Sn3Zr5 (space group P63/mcm); PBEsol; shear modulus: 59 GPa; Young's modulus: 151 GPa
skippenite (Bi2TeSe2); r2SCAN+D4; shear modulus: 18 GPa; Young's modulus: 45 GPa
Ni4CaP2 (space group P42/mnm); r²SCAN; shear modulus: 82 GPa; Young's modulus: 210 GPa
Rb2Te2 (space group P-62m); r2SCAN+D3; shear modulus: 7 GPa; Young's modulus: 17 GPa
Zn4Cu4Ca3 (space group Immm); r²SCAN; shear modulus: 26 GPa; Young's modulus: 69 GPa
NbTi2C (space group C2/m); r²SCAN; shear modulus: 57 GPa; Young's modulus: 152 GPa
Zr3YN4 (space group R-3m); r²SCAN; shear modulus: 154 GPa; Young's modulus: 381 GPa
V(PO4)F (space group C2/c); r2SCAN+U; shear modulus: 58 GPa; Young's modulus: 140 GPa
BiGaPd5 (space group P4/mmm); r²SCAN; shear modulus: 48 GPa; Young's modulus: 130 GPa
CdHf2N (space group P63/mmc); r²SCAN; shear modulus: 86 GPa; Young's modulus: 215 GPa
PtCoNd2O6 (space group P21/c); r2SCAN+U; shear modulus: 57 GPa; Young's modulus: 154 GPa
Pb3AlZr5 (space group P63/mcm); r²SCAN; shear modulus: 66 GPa; Young's modulus: 165 GPa
Sn2CuDy (space group P4/nmm); r²SCAN; shear modulus: 38 GPa; Young's modulus: 98 GPa
dehydroxylated pyrophyllite (Al2Si4O11) (space group P-1); r2SCAN+D4; shear modulus: 37 GPa; Young's modulus: 90 GPa
Ca3PN (space group Pm-3m); r²SCAN; shear modulus: 58 GPa; Young's modulus: 136 GPa
SnAl3Ca2 (space group R-3m); r²SCAN; shear modulus: 38 GPa; Young's modulus: 93 GPa